DFT results

* bare W(110), reaction HCOOH → O2CH* + H* (by O-H scission), 1.13 nm² cell: r²SCAN+rVV10 (remark: not checked against measurements) reaction energy before product desorption, relative to the separated reactants -3.17 eV
* the reaction CH3C(CH)O* → CH2C(CH)O* + H* on Si-terminated NiSi2(111): RPBE//rev-vdW-DF2 (remark: not checked against measurements) energy of reaction with all species adsorbed separately 0.91 eV
* aminated m-HfO2(001) with 3.8 bridging NH2/nm² and 3.8 bridging OH/nm², reaction SiMe3(NMe2) → SiMe3* + NMe2* (SiMe3(NMe2) = (dimethylamino)trimethylsilane), 1.06 nm² supercell: rev-vdW-DF2//r²SCAN+rVV10 (remark: not checked against measurements; the slab has a lower form) reaction energy before product desorption, relative to the separated reactants 0.42 eV
* amorphous SiO2 with 4.1 OH per nm², reaction O-H* + (O)2AlMe* → (O)3Al* + CH4 (later ligand exchange; following O-H* + AlMe3 → O-AlMe2* + CH4 and then O-H* + O-AlMe2* → (O)2AlMe* + CH4; the grafted Al is bonded to two O and one OH of the surface), 1.45 nm² cell: RPBE//r²SCAN+rVV10 (remark: not checked against measurements; one patch of a glass that a learned potential made) reaction energy to the separated products -0.13 eV
* the reaction BH3* + I* → BH2* + HI* on Mo(110): rev-vdW-DF2 (remark: not checked against measurements) energy of reaction with all species adsorbed separately 2.25 eV
* the reaction BH2N(C(CH3)(NCH3))(CH3)* → Me-amd* + BH2* on Ir(111), Me-amd: N,N'-dimethylacetamidinate: optB88-vdW//rev-vdW-DF2 (remark: not checked against measurements; a bond is so stretched that an adsorbate may be little more than its pieces) energy of reaction with all species adsorbed separately 0.19 eV
* the reaction CH3NC(CH3)NCH2O* + O* → CH3NC(CH3)NCHO* + OH* on Cu(111): optB88-vdW//rev-vdW-DF2 (remark: not checked against measurements) energy of reaction with all species adsorbed separately -0.90 eV
* surface reaction SiBr2I(ads) → SiBrI(ads) + Br(ads) on C49-TiSi2(021) with Si termination (lattice parameters a < c < b): optB88-vdW//rev-vdW-DF2 (remark: not checked against measurements; the surface itself rearranges; a bond is so stretched that an adsorbate may be little more than its pieces) energy of reaction with all species adsorbed separately -0.50 eV
* amorphous WO3 slab with a surface OH density of 4.1 per nm², modeling the native oxide on tungsten, reaction Ru(acac)2(CO)2 → Ru(acac)(CO)2* + acac* (Ru(acac)2(CO)2 = bis(acetylacetonato)dicarbonylruthenium), 1.46 nm² supercell: rev-vdW-DF2//r²SCAN+rVV10 (remark: not checked against measurements; one patch of a glass that a learned potential made) reaction energy before product desorption, relative to the separated reactants 0.10 eV
* TiCl4* + AlH2* -> AlH2Cl* + TiCl3* on γ-TiAl(110) with Al termination: rev-vdW-DF2 (remark: this method puts whole depositions too far uphill; a bond is so stretched that an adsorbate may be little more than its pieces) energy of reaction with all species adsorbed separately 0.00 eV
* AlN(0001) slab in which three of every four top aluminum atoms carry NH2 and the fourth carries NH3, reaction N-H* + MoOF4 → N-MoF4(OH)*, 1.00 nm² supercell: ωB97M-V//r²SCAN+rVV10 (remark: not checked against measurements; other bonds change too; the polar slab has an unscreened field) reaction energy with the products still adsorbed and the surface annealed, referenced to the separated reactants -1.16 eV
* bare Ru(0001) surface, reaction [C4H9O3P]H* + HfCp(NMe2)3 → [C4H9O3P]Hf(C5H5)(NMe2)2* + HNMe2 (HfCp(NMe2)3 = (cyclopentadienyl)tris(dimethylamido)hafnium) at a full inhibitor layer of butylphosphonic acid (bound by BuPO3H2 → PC4H10O3* + ½ H2; 5.7 per nm²), less one molecule per cell,, 1.57 nm² supercell: rev-vdW-DF2//r²SCAN+rVV10 (remark: not checked against measurements; a spectator ligand has slipped on or left its metal; the reference layer relaxed to a lower form) reaction energy before product desorption, relative to the separated reactants 1.86 eV
* elementary step *Al(Me-amd)Cl2 → *Al(Me-amd)Cl + *Cl on Al3Sc(111) (Al/Sc-terminated), Me-amd: N,N'-dimethylacetamidinate: r²SCAN+rVV10//rev-vdW-DF2 (remark: this method puts whole depositions too far uphill; a pose with a barely broken bond is lower) energy of reaction with all species adsorbed separately -0.36 eV
* amorphous Al2O3 film surface with an areal OH density of 7.2/nm², reaction O-H* + MoCp2H2 → O-MoH2(C5H5)* + CpH (MoCp2H2 = bis(cyclopentadienyl)dihydridomolybdenum) at a full inhibitor layer of acetylacetone (enol) (bound by Hacac + OH* → C5H7O2* + H2O; 3.6 per nm²), less one molecule per cell,, 1.11 nm² supercell: r²SCAN+rVV10 (remark: not checked against measurements; one patch of a glass that a learned potential made; the separated products may be too high; the slab has a lower form) reaction energy between isolated reactants and isolated products 1.47 eV
* amorphous Ta2O5 with 4.7 OH per nm², reaction O-H* + HfCp2Me2 → O-Hf(C5H5)Me2* + CpH (HfCp2Me2 = bis(cyclopentadienyl)dimethylhafnium), 1.27 nm² cell: r²SCAN+rVV10 (remark: not checked against measurements; one patch of a glass that a learned potential made; the slab has a lower form) reaction energy before product desorption, relative to the separated reactants -1.31 eV, reaction energy between isolated reactants and isolated products -0.52 eV, annealed-surface reaction energy, separated reactants to separated products -0.64 eV, product desorption energy 0.79 eV
* hexagonal MoSi2(10-11) surface reaction MoCl4(ad) + H(ad) → MoCl3(ad) + HCl(ad) (Si termination): rev-vdW-DF2 (remark: this method puts whole depositions too far uphill; the surface itself rearranges) energy of reaction with all species adsorbed separately 0.46 eV
* surface reaction CHCHCHCHCCHC_ads → CHCHCCHC_ads + C2H2_ads over Rh(111): RPBE//rev-vdW-DF2 (remark: not checked against measurements) energy of reaction with all species adsorbed separately 0.26 eV
* Si0.5Ge0.5(100)-(2×1), with one Cl on each dimer atom, etch step (*Ge)(*Si)SiCl2 → the surface without it + SiCl2(g) (SiCl2 leaving; once the site has reacted with 1 HCl), 1.22 nm² cell: RPBE//r²SCAN+rVV10 (remark: r2SCAN+rVV10 missed its lab check on desorption; includes the strain of a crowded layer; one random arrangement of the alloy) reaction energy to the separated products 1.13 eV
* Pt(111) with 0.9×10¹⁴ cm⁻² Cl adsorbed on the terrace, etch step *Pt + *Cl → PtCl(g) (the Pt is an adatom, and takes Cl from the terrace), 1.07 nm² surface cell: rev-vdW-DF2//r²SCAN+rVV10 (remark: not checked against measurements; its electronic state is in doubt; the open-shell product is less sure) reaction energy to the separated products 3.69 eV, desorption energy (E_des) of the gas-phase product 4.14 eV, desorption energy of the gaseous product from its lowest adsorbed form found 4.37 eV
* amorphous Na2Si2O5, reaction Si-O + H2O → Si-OH + H-O of one molecule with one Si-O bond, at one 1.63 Å bond picked as typical, with the attacked Si bonded to 4 O, and the leaving O to 2 Si and 1 Na at angles of 117° and 122° to the bond: PBE0-D3(BJ) on r²SCAN+rVV10 geometries (remark: the same calculation in r2SCAN+rVV10 missed its lab check on reaction energies; a learned potential made the glass; other bonds change too; the search is unsure in glasses with a metal) ΔE_rxn (vs. free molecule + empty glass, negative = favourable) -0.01 eV
* x = 1.75 composition of a-SiOₓ modeled by Si40O70, reaction Si-Si + HF → Si-F + H-Si of one molecule with one Si-Si bond, 3-bond average, typical sites: r²SCAN on r²SCAN+rVV10 geometries (remark: the same calculation in r2SCAN+rVV10 missed its lab check on reaction energies; the glass is a bond-switching model; many such bonds gave no path) ΔE_rxn (vs. free molecule + empty glass, negative = favourable) -0.81 eV
* amorphous Si3N4 with 4.3 NH2 and 4.3 NH per 100 Å² of surface, reaction [C2H3O2]* + RuCpEt(CO)2 → [C2H3O2]Ru(C5H5)Et(CO)* + CO (RuCpEt(CO)2 = dicarbonyl(cyclopentadienyl)(ethyl)ruthenium) at a full inhibitor layer of acetic acid (bound by AcOH + NH2* → C2H3O2* + NH3; 4.3 per nm²), 1.16 nm² supercell: optB88-vdW//r²SCAN+rVV10 (remark: not checked against measurements; its edge-sharing tetrahedra may be unusually reactive; one patch of a glass that a learned potential made; the slab has a lower form) reaction energy before product desorption, relative to the separated reactants 0.81 eV
* decomposition of CH3N* into CH3* and N* over Hf/N-terminated HfN(100): r²SCAN+rVV10//rev-vdW-DF2 (remark: not checked against measurements; the program warned about an electronic state) energy of reaction with all species adsorbed separately 0.21 eV
* decomposition of adsorbed cyclic CH(SiH2)CHCHCHCH to adsorbed cyclopentadienyl and adsorbed SiH2 on the silicon-terminated (011) surface of RhSi in the MnP structure (axes ordered b < a < c): r²SCAN+rVV10//rev-vdW-DF2 (remark: not checked against measurements) energy of reaction with all species adsorbed separately 0.71 eV
* Si(100) (2×1) reconstructed surface with every dimer atom capped by one Cl, reaction aniline → NHPh* + H* (by N-H scission, opening one of the surface's Si-Si bonds), 1.18 nm² supercell: HSE06-D3(BJ)//r²SCAN+rVV10 (remark: not checked against measurements) reaction energy with the products still adsorbed and the surface annealed, referenced to the separated reactants 0.10 eV
* reaction chain-C6* → 2 CCC* on Si-terminated PtSi(011) (axes b < a < c), chain-C6: a chain of bare carbon atoms: RPBE//rev-vdW-DF2 (remark: not checked against measurements; the surface itself rearranges) energy of reaction with all species adsorbed separately 1.87 eV
* elementary step MoOCl4* → MoCl4* + O* on β-Mo2N(001) (Mo/N termination): optB88-vdW//rev-vdW-DF2 (remark: this method puts whole depositions too far uphill) energy of reaction with all species adsorbed separately -0.34 eV
* SiBCN glass (H atomic fraction 8%, model stoichiometry Si28B24N54C8H10), reaction B-N + H2 → B-H + H-N of one molecule with one B-N bond, one B–N bond (1.46 Å) chosen for a low-lying TS, with 1 N and 2 C around the attacked B, and 1 B and 2 Si around the leaving N, whose other bonds lie at 98° and 130° to it: rev-vdW-DF2 on r²SCAN+rVV10 geometries (remark: the same calculation in r2SCAN+rVV10 missed its lab check on reaction energies; the glass is a bond-switching model; this glass's gap and easiest reactions may be those of defects; the attacked bond doesn't fully break) ΔE_rxn (vs. free molecule + empty glass, negative = favourable) -0.57 eV
* reaction Ni(EtCp)2* → Ni(EtCp)* + (EtCp)* on Ni/Si-terminated NiSi(111): rev-vdW-DF2 (remark: this method puts whole depositions too far uphill) energy of reaction with all species adsorbed separately -2.84 eV
* dissociation of CH4* into CH3* and H* on N-terminated ε-TaN(10-11): rev-vdW-DF2 (remark: not checked against measurements) energy of reaction with all species adsorbed separately -0.82 eV
* the reaction Al(iPr-amd)(C2H5)* → Al(iPr-amd)* + C2H5* on Al-terminated θ-CuAl2(001), iPr-amd: N,N'-diisopropylacetamidinate: r²SCAN+rVV10//rev-vdW-DF2 (remark: this method puts whole depositions too far uphill) energy of reaction with all species adsorbed separately 0.15 eV
* Al(N(CH3)2)Cl2* decomposition to Al(N(CH3)2)Cl* + Cl* over the Al/Co-terminated (110) surface of CoAl: RPBE//rev-vdW-DF2 (remark: this method puts whole depositions too far uphill) energy of reaction with all species adsorbed separately -0.28 eV